1. SrCoRhP<sub>2</sub> (#119): DFT-r2SCAN shear elastic modulus 43.6 GPa, Young's modulus 112 GPa, Poisson's ratio 0.28, volumetric mass density 5.83 g/cm^3, incompressibility K 82.7 GPa, universal anisotropic index 0.65
2. AuAlS<sub>2</sub> (#166): DFT-r2SCAN shear elastic modulus 32.8 GPa, Young's modulus 87.5 GPa, Poisson's ratio 0.33, volumetric mass density 6.17 g/cm^3, incompressibility K 78.2 GPa, universal anisotropic index 5.4
3. ordered CdTe<sub>0.75</sub>S<sub>0.25</sub> (#25): r2SCAN+rVV10 shear elastic modulus 14.1 GPa, Young's modulus 38.4 GPa, Poisson's ratio 0.36, volumetric mass density 5.62 g/cm^3, incompressibility K 46.4 GPa, universal anisotropic index 1.1
4. vanadium-gallium (#63): DFT-r2SCAN shear elastic modulus 86.3 GPa, Young's modulus 219 GPa, Poisson's ratio 0.27, volumetric mass density 6.80 g/cm^3, incompressibility K 158 GPa, universal anisotropic index 0.28; vs experimental value: V3Ga (Pm-3n): density 6.64 g/cm³ (x-ray lattice parameters)
5. CaPtAl6 (P4/mmm): DFT-r2SCAN shear elastic modulus 42.5 GPa, Young's modulus 109 GPa, Poisson's ratio 0.29, volumetric mass density 4.26 g/cm^3, incompressibility K 85.1 GPa, universal anisotropic index 0.34
6. Ba<sub>3</sub>H<sub>2</sub>As<sub>4</sub>O<sub>14</sub> (#15): DFT-r2SCAN shear elastic modulus 22.2 GPa, Young's modulus 57.0 GPa, Poisson's ratio 0.28, volumetric mass density 4.48 g/cm^3, incompressibility K 42.4 GPa, universal anisotropic index 0.51
7. KLiCrO<sub>4</sub> (#33): DFT-r2SCAN shear elastic modulus 16.8 GPa, Young's modulus 42.5 GPa, Poisson's ratio 0.27, volumetric mass density 2.60 g/cm^3, incompressibility K 30.8 GPa, universal anisotropic index 0.18
8. Mg8Ni (I4/mmm): DFT-r2SCAN shear elastic modulus 19.9 GPa, Young's modulus 51.7 GPa, Poisson's ratio 0.30, volumetric mass density 2.31 g/cm^3, incompressibility K 42.0 GPa, universal anisotropic index 15
9. V(BF<sub>4</sub>)<sub>2</sub> (#15): r2SCAN+U shear elastic modulus 9.5 GPa, Young's modulus 23.4 GPa, Poisson's ratio 0.23, volumetric mass density 2.42 g/cm^3, incompressibility K 7.8 GPa, universal anisotropic index 11
10. C<sub>11</sub>H<sub>14</sub>O<sub>3</sub>S<sub>2</sub> (#4): r2SCAN+rVV10 shear elastic modulus 3.7 GPa, Young's modulus 10.1 GPa, Poisson's ratio 0.35, volumetric mass density 1.47 g/cm^3, incompressibility K 11.2 GPa, universal anisotropic index 1.6
11. La<sub>4</sub>SiTe<sub>3</sub> (#13): r2SCAN+rVV10 shear elastic modulus 31.2 GPa, Young's modulus 79.6 GPa, Poisson's ratio 0.27, volumetric mass density 6.06 g/cm^3, incompressibility K 58.6 GPa, universal anisotropic index 2.1
12. MgNiPt<sub>4</sub>Ga<sub>2</sub> (#123): DFT-r2SCAN shear elastic modulus 72.8 GPa, Young's modulus 194 GPa, Poisson's ratio 0.33, volumetric mass density 14.6 g/cm^3, incompressibility K 196 GPa, universal anisotropic index 0.61